First-principles data

HSE gives a Si dangling bond (backed by three C) with N in place of the Si near the interface of SiO2 on the polar faces of 4H-SiC (model 3) (0.7 Å deep in 4H-SiC, interface 1, Si-face (0001) 4H-SiC/SiO₂) (remark: one site in one model; one charge is only metastable; this method missed its lab check) a defect level (0/-1) above EV of 4H-SiC of 3.22 eV and a defect level (-1/-2) above EV of 4H-SiC of 3.46 eV.